PBEsol predicts that Ag4Zn4AlGa3Te12 (P1) (remark: doubtful: the gap is so narrow that the bands may be inverted) has a direction-averaged hole mass m_h (harmonic mean) of 0.091 m0. TM predicts that ordered Ba₀.₅Sr₀.₅NiO₃ (P6̄m2) (remark: doubtful) has a direction-averaged hole mass m_h (harmonic mean) of 4.239 m0. r2SCAN+rVV10 predicts that the scandium gallium aluminum phosphide ScGaAlP₃ (C222) (remark: doubtful) has a direction-averaged hole mass m_h (harmonic mean) of 0.721 m0. PBEsol gives the calcium magnesium sulfide Ca₅MgS₆ (C2/m) a direction-averaged hole mass m_h (harmonic mean) of 0.477 m0. r2SCAN gives the thallium copper zirconium sulfide Tl₂Cu₂ZrS₄ (C2/m) (remark: doubtful) a direction-averaged hole mass m_h (harmonic mean) of 0.955 m0. r2SCAN+D3(BJ) predicts that a freestanding sheet of 2H-stannic sulfide (P3̄m1) (2 layers) has a direction-averaged hole mass m_h (harmonic mean) of 0.444 m0. r2SCAN gives the cesium silver gold bromide Cs₂AgAuBr₆ (I4/mmm) a direction-averaged hole mass m_h (harmonic mean) of 0.312 m0. LDA predicts that ordered Cd₀.₅Zn₀.₅Si₀.₅Ge₀.₅As₂ (I4̄) has a direction-averaged hole mass m_h (harmonic mean) of 0.065 m0. r2SCAN gives BaPbCa₂SbBiS (I4mm) a direction-averaged hole mass m_h (harmonic mean) of 0.315 m0. HSE06 gives HfZr2SnO8 (P-42m) (remark: doubtful) a direction-averaged hole mass m_h (harmonic mean) of 1.946 m0. HSE06 gives ordered Ga₀.₇₅Al₀.₂₅P₀.₅Sb₀.₁₂₅As₀.₃₇₅ (Cm) a direction-averaged hole mass m_h (harmonic mean) of 0.233 m0 and an alloy formation enthalpy from the Pm parent compounds Ga₃AlP₂Sb₂ and Ga₃AlP₂As₂ of 11.67 meV atom⁻¹. HSE06 gives Tl₄Cr₂F₂I₃Cl₃ (C2) a direction-averaged hole mass m_h (harmonic mean) of 0.464 m0 and a largest local spin magnetic moment μ_spin of 3.341 μ_B. r2SCAN gives RbCaCO₃F (P6̄m2) (remark: doubtful) a direction-averaged hole mass m_h (harmonic mean) of 1.611 m0. r2SCAN predicts that ordered Fr₂Sb₀.₅As₂.₅ (Cm) has a direction-averaged hole mass m_h (harmonic mean) of 0.601 m0 and an alloy formation enthalpy from the Fmmm parent compounds Fr₂Sb₃ and Fr₂As₃ of 9.768 meV atom⁻¹. BLYP predicts that the potassium silver zirconium telluride K₂Ag₂ZrTe₄ (C222) has a direction-averaged hole mass m_h (harmonic mean) of 0.765 m0. r2SCAN+D3(BJ)+SOC predicts that a freestanding sheet of In₂Ga₄Te₅Se (Cm) (2 layers) has a direction-averaged hole mass m_h (harmonic mean) of 0.443 m0.